{"formula": "TbNi4Au", "sg": "F-43m", "xc": "HISS", "average DOS within approximately ±0.4 eV of the Fermi level [states/eV per atom]": 0.450, "spin polarization ratio near the Fermi energy [%]": -45.40, "max. atomic spin moment ms [Bohr magnetons]": 6.284}
{"formula": "Mg6Pd2Zn", "sg": "P-3m1", "xc": "AM05", "average DOS within approximately ±0.4 eV of the Fermi level [states/eV per atom]": 0.303}
{"formula": "Mg5Pd4Sn", "sg": "P4/mmm", "case": "calcium substituting for magnesium (site 3 of 3), 1/20 substitution", "xc": "r²SCAN", "average DOS within approximately ±0.4 eV of the Fermi level [states/eV per atom]": 0.297}
{"formula": "bcc Fe", "sg": "Im-3m", "xc": "OFR2", "average DOS within approximately ±0.4 eV of the Fermi level [states/eV per atom]": 1.087, "spin polarization ratio near the Fermi energy [%]": 10.29, "max. atomic spin moment ms [Bohr magnetons]": 2.308, "measured": "ordered moment 2.18 μB (for Fe, net of 3d and 4s parts, neutron diffraction)"}